{"compound": "In2B", "space_group": "Pnnm", "system": "(001)-oriented surface, 5.7 Å thick layer", "method": "PBE+D4", "DOS near EF (about ±0.2 eV) [states/eV per atom]": 0.355}
{"compound": "CoFe", "space_group": "Pm-3m", "method": "DFT-PBE", "remark": "doubtful", "DOS near EF (about ±0.2 eV) [states/eV per atom]": 3.305, "avg. Fermi velocity vF [10⁵ m/s]": 1.637}
{"compound": "WCu5", "space_group": "P6_322", "system": "(10-10)-oriented surface, 7.7 Å thick layer", "method": "DFT-PBE", "DOS near EF (about ±0.2 eV) [states/eV per atom]": 0.805}
{"compound": "AgAl", "space_group": "R-3m", "system": "(11-20)-oriented surface, 10.2 Å thick layer", "method": "optB88-vdW", "DOS near EF (about ±0.2 eV) [states/eV per atom]": 0.406}
{"compound": "NbW2Mo3", "space_group": "C2/m", "method": "r²SCAN+SOC", "DOS near EF (about ±0.2 eV) [states/eV per atom]": 0.448}
{"compound": "RhCo", "space_group": "C2/m", "system": "(001) surface, 15.8 Å film", "method": "DFT-PBEsol", "DOS near EF (about ±0.2 eV) [states/eV per atom]": 1.396, "DOS spin polarization near EF [%]": -12.67, "maximum atom-resolved spin moment [Bohr magnetons]": 1.900}
{"compound": "Au", "space_group": "Im-3m", "system": "(110) surface, 4.7 Å film", "method": "AM05", "DOS near EF (about ±0.2 eV) [states/eV per atom]": 0.349}
{"compound": "W2Mo", "space_group": "Fmmm", "system": "(010)-oriented surface, 8.9 Å thick layer", "method": "DFT-PBEsol", "DOS near EF (about ±0.2 eV) [states/eV per atom]": 0.842}
{"compound": "orthorhombic nickel germanide", "system": "(001)-oriented surface, 5.8 Å thick layer", "method": "DFT (LDA)", "DOS near EF (about ±0.2 eV) [states/eV per atom]": 0.517}
{"compound": "hexagonal PtSn", "system": "(11-20)-oriented surface, 8.2 Å thick layer", "method": "DFT-PBEsol", "DOS near EF (about ±0.2 eV) [states/eV per atom]": 0.605}
{"compound": "TiMoTe4", "space_group": "Pmn2_1", "system": "two-dimensional structure, 2-layer stack", "method": "r²SCAN+rVV10", "DOS near EF (about ±0.2 eV) [states/eV per atom]": 0.600}
{"compound": "AlIr", "space_group": "R-3m", "system": "(11-20)-oriented surface, 5.6 Å thick layer", "method": "DFT (r2SCAN)", "remark": "doubtful", "DOS near EF (about ±0.2 eV) [states/eV per atom]": 0.843}
{"compound": "MoReS4", "space_group": "Pm", "system": "two-dimensional structure, thickness 1 layer", "method": "WC", "DOS near EF (about ±0.2 eV) [states/eV per atom]": 0.504}
{"compound": "delta-titanium mononitride", "method": "DFT (r2SCAN)", "DOS near EF (about ±0.2 eV) [states/eV per atom]": 0.397, "avg. Fermi velocity vF [10⁵ m/s]": 7.454}
{"compound": "MgPb", "space_group": "C2/m", "system": "(100)-oriented surface, 21.9 Å thick layer", "method": "vdW-DF2", "remark": "doubtful", "DOS near EF (about ±0.2 eV) [states/eV per atom]": 0.386}
{"compound": "CsCl-type SiRu", "space_group": "Pm-3m", "system": "(110)-oriented surface, 10.3 Å thick layer", "method": "DFT-PBE", "DOS near EF (about ±0.2 eV) [states/eV per atom]": 0.351}